| compound | case | theory | remark | BE(C 1s) relative to the Fermi edge with single-line experimental calibration [eV] |
|---|---|---|---|---|
| adsorbate-free Ru(0001) | C atom (bonded to 3 H and B, and to Ru of the surface; one of 3 alike) of intact adsorbed BMe3, surface coverage 0.99 nm⁻² | PBEsol ΔSCF on r2SCAN+rVV10 geometries | its lab check passed, but had no case like this | 283.70 |